RPBE//r²SCAN+rVV10 run on bare Rh(111) surface, reaction Me* → CH2* + H* (ligand's decomposition on a metal; following CH4 → Me* + H), lateral cell area of 0.99 nm² (remark: its electronic state is in doubt; r2SCAN+rVV10's magnetism here may be an artefact) finished: Ea, largest rise from a local minimum to a saddle point = 0.55 eV, energy barrier of the reverse step = 0.51 eV
rev-vdW-DF2 on r²SCAN+rVV10 geometries run on non-crystalline GeSe₂, reaction Ge-Se + HCl → Ge-Cl + H-Se of one molecule with one Ge-Se bond, at the bond giving the lowest saddle point located (remark: barely checked against measurements; a learned potential made the glass; probably about 0.2 eV too low, to judge by coupled cluster on molecules) finished: E_act with respect to the molecule's most favorable state next to the bond = 0.57 eV
rev-vdW-DF2//r²SCAN+rVV10 run on Cl-covered Ge(110), reaction PH3(g) + Cl* → PH2* + HCl(g) (exchange with a surface group; the two bonds swap partners) at a surface Ge atom, 1.36 nm² cell (remark: not checked against measurements; includes the strain of a crowded layer) finished: surface reaction barrier from the adsorbed reactant, E_act = 2.01 eV, apparent barrier referenced to separated reactants = 1.74 eV, ΔE‡_rev (adsorbed products) = 1.98 eV, effective energy barrier including the desorption step (largest climb from any state to any later state) = 2.01 eV
r²SCAN+rVV10 run on bare α-Al2O3(0001), reaction GaEt3 → GaEt2* + Et* (dissociative adsorption), lateral cell size 1.37 nm² (remark: this method missed its lab check on barriers; no saddle was found; the barrier from the intact adsorbed state is unknown) finished: energy barrier from the path's initial state = 0.00 eV
rev-vdW-DF2//r²SCAN+rVV10 run on otherwise clean (110)-oriented AlSb surface, reaction C2H5* + H* → C2H6(g) (recombinative desorption) at two bonded surface atoms (Al-C2H5 and Sb-H), lateral cell area of 1.61 nm² (remark: r2SCAN+rVV10 missed its lab check on barriers) finished: Ea = 1.05 eV, ΔE‡_rev (adsorbed products) = 1.46 eV
rev-vdW-DF2//r²SCAN+rVV10 run on α-cristobalite SiO2(101) with 4.9 single silanols per nm², reaction In-O-H* + SiCl4 → In-O-SiCl3* + HCl (next cycle's ligand exchange; following O-H* + InMe3 → O-InMe2* + CH4 and then O-InMe2* + H2O → O-InMe(OH)* + CH4 and then O-InMe(OH)* + H2O → O-In(OH)2* + CH4; the grafted In is bonded to one O and one OH of the surface), 1.63 nm² cell (remark: r2SCAN+rVV10 missed its lab check on barriers; a lower path may exist; other bonds change too; the starting surface has a lower form) finished: activation energy from an intermediate = 1.07 eV, E(TS) − E(separated reactants) = -0.10 eV, reverse energy barrier starting from an intermediate = 1.20 eV
r²SCAN+rVV10 run on 0.5 ML O/W(110) in the (2×1) phase with O in threefold hollows, reaction MeOH → OMe* + H* (dissociative adsorption), lateral cell area of 1.13 nm² (remark: this method missed its lab check on barriers) finished: surface reaction barrier from the adsorbed reactant, E_act = 0.40 eV, apparent barrier referenced to separated reactants = -0.54 eV, energy barrier of the reverse step = 0.18 eV
ωB97M-V//r²SCAN+rVV10 with a CCSD(T) cluster correction run on diamond(001) (2×1), H-covered apart from the site, reaction C2H4(g) → C2H4* (addition to dangling bonds; one C atom bonds to each site) at the two atoms of one dimer (bare C and bare C), lateral cell area of 1.01 nm² (remark: r2SCAN+rVV10 missed its lab check on barriers) finished: surface reaction barrier from the adsorbed reactant, E_act = 1.89 eV, apparent barrier referenced to separated reactants = 1.65 eV, energy barrier of the reverse step = 4.76 eV, overall activation energy, largest rise from any state to a later one = 1.89 eV
rev-vdW-DF2//r²SCAN+rVV10 run on fluorinated bixbyite In2O3(111), with 10.1 F per nm², etch step HF(g) → F (on 1 In) + H (on 1 O) (HF splitting its H-F bond, starting over In and O), 1.78 nm² cell (remark: not checked against measurements; a higher saddle may lie on the way; the surface has many forms, and lower ones may exist) finished: forward activation barrier starting from the adsorbed reactant = 0.62 eV, energy of the TS referenced to the separated reactants = -0.32 eV, Eb,rev = 0.07 eV
rev-vdW-DF2//r²SCAN+rVV10 run on hydroxylated monoclinic HfO2(-111), with 2.3 terminal OH and 2.3 bridging OH per nm², reaction O-H* + O-InMe2* → (O)2InMe* + CH4 (later ligand exchange; following O-H* + InMe3 → O-InMe2* + CH4; the grafted In is bonded to one O and one OH of the surface), 1.31 nm² cell (remark: r2SCAN+rVV10 missed its lab check on barriers) finished: Ea = 1.51 eV, ΔE‡_rev (adsorbed products → TS) = 1.20 eV
RPBE//r²SCAN+rVV10 run on hydroxyl-covered β-Ga₂O₃(010) surface bearing 5.8 terminal and 5.8 bridging OH groups nm⁻², reaction O-H* + GaI3 → O-GaI2* + HI (first ligand exchange), lateral cell area of 1.37 nm² (remark: r2SCAN+rVV10 missed its lab check on barriers; a lower path may exist) finished: surface reaction barrier from the adsorbed reactant, E_act = 1.58 eV, apparent barrier referenced to separated reactants = 1.92 eV, ΔE‡_rev (adsorbed products) = 1.23 eV, effective energy barrier including the desorption step (largest climb from any state to any later state) = 1.92 eV
rev-vdW-DF2//r²SCAN+rVV10 run on bare hexagonal La₂O₃(0001), etch step CHF3(g) → CHF2 (on 1 La and 1 O) + F (on 3 La), with the surface's La-O formed (CHF3 breaking its C-F bond), 1.20 nm² slab model (remark: not checked against measurements; a lower path may exist) finished: E(TS) − E(adsorbed reactants) = 2.00 eV, ΔE‡ measured from the separated reactants = 1.71 eV, Ea (reverse) = 3.49 eV, overall activation energy (maximum energy increase from any state to any subsequent state) = 2.00 eV
ωB97M-V//r²SCAN+rVV10 run on ScF3(100) at its fivefold site, ligand transfer F* + Al(CH3)3 → CH3* + AlF(CH3)2, which hands CH3 to a top Sc atom (originally bonded to 5 F; already with 1 CH3 in place of as many F), 1.62 nm² cell (remark: r2SCAN+rVV10 missed its lab check on barriers; a higher saddle may lie on the way; a lower path may exist; the barrier may be largely the molecule's release from another site; the saddle may be that of another motion) finished: forward activation barrier starting from the adsorbed reactant = 1.45 eV, energy of the TS referenced to the separated reactants = -0.42 eV, barrier for the reverse step, starting from the adsorbed products = 0.34 eV, overall activation barrier including product desorption (maximum energy increase from any state to a subsequent one) = 3.29 eV
r²SCAN+rVV10 run on clean monoclinic ZrO₂ (1̄11) surface, reaction ZnEt2 → ZnEt* + Et* (dissociative adsorption), lateral cell size 1.33 nm² (remark: this method missed its lab check on barriers; a lower path may exist; the saddle may be that of another motion) finished: E(TS) − E(adsorbed reactants) = 0.71 eV, E(TS) − E(separated reactants) = -0.88 eV, Ea (reverse) = 0.09 eV, overall activation energy (maximum energy increase from any state to any later state) = 0.71 eV
RPBE//r²SCAN+rVV10 run on bare Nb(110) surface, reaction ZnEt2 → ZnEt* + Et* (dissociative adsorption), lateral cell area of 1.23 nm² (remark: r2SCAN+rVV10 missed its lab check on barriers) finished: surface reaction barrier from the adsorbed reactant, E_act = 0.06 eV, apparent barrier referenced to separated reactants = -0.32 eV, energy barrier of the reverse step = 0.95 eV
RPBE//r²SCAN+rVV10 run on otherwise clean (110)-oriented GaSb surface, reaction CH3* → CH2* + H* (decomposition of an adsorbed fragment; the group's H moves to a surface Ga atom that is two bonds from its site, and its C atom bonds to a surface Sb atom that is bonded to its site) at two bonded surface atoms (Ga-CH3 and Sb-H), lateral cell area of 1.58 nm² (remark: r2SCAN+rVV10 missed its lab check on barriers; a structure isn't fully relaxed) finished: Ea = 3.14 eV, energy barrier of the reverse step = 1.78 eV